Calculated properties

Cd3ZnS4 (space group P3m1), +2.4% biaxial strain in the (0001) plane by PBE → hole mass (harmonic mean over directions) 0.339 m_e, energy relative to the unstrained cell 8.004 meV/atom, mean in-plane stress, positive in tension 2.088 GPa